tetragonal SrMgAsF (#129) by r²SCAN => E(VB) − E(VB−1) 0.00 eV
cubic Cs2SrMgI6 (#225) by r2SCAN+rVV10 => E(VB) − E(VB−1) 0.00 eV